Simulation summary

[DFT-PBEsol] Ir65P35 as a non-crystalline solid, formed by rapid cooling of the melt (remark: a learned potential made the glass): typical distance from P to the nearest P = 3.08 Å, typical distance from P to the nearest Ir = 2.26 Å, typical distance from Ir to the nearest Ir = 2.66 Å